Computed values

crystal, space group, case, method, remark, result
SD-Li₂PNO₂, -, "substitutional Ge on the P site (Ge_P), 1 of 6 replaced", r2SCAN0, -, theoretical widest gap near the Fermi level 5.767 eV; theoretical gap between filled and empty levels 1.688 eV; net spin moment of the cell 1 μB; largest spin moment on one atom 0.485 μB
PbGa₄Si, "R3m, #160", -, PW91, -, density of states within about 0.4 eV of the Fermi level 0.425 states/eV per atom
BiSbSe₂Te, "R3m, #160", "isolated sheet, 2-layer stack", PET-OMat-S+D3(BJ) (machine-learned potential), -, cleavage energy 0.41 J/m²
Rb3As5O9, P31m, "Sn substituting for As (site 1 of 2), 1 in 10", r²SCAN, -, theoretical widest gap near the Fermi level 3.155 eV; theoretical gap between filled and empty levels 0.000 eV
Fe6Al2C, P4/mmm, "Mn substituting for Fe (14-fold site), 1 in 24", SevenNet-l3i5 (machine-learned potential), -, substitution energy -0.05 eV
Pb₄C₃Ge, "P4̄m2, #115", -, GGA-PBE, doubtful, density of states within about 0.4 eV of the Fermi level 0.200 states/eV per atom
beta-BiAsO₄ (001) surface, -, thickness t = 11.6 Å, HSE, -, ionization energy 8.17 eV
GeSi₃O₈, "Cmmm, #65", "substitutional Ga on the Si site (Ga_Si) (site 2 of 2), 1 of 6 replaced", r²SCAN, -, lattice constant a 6.070 Å; lattice constant b 6.048 Å; lattice constant c 5.529 Å; mean distance from the doped site to its 6 nearest neighbours 1.925 Å; change in volume per atom 3.552 %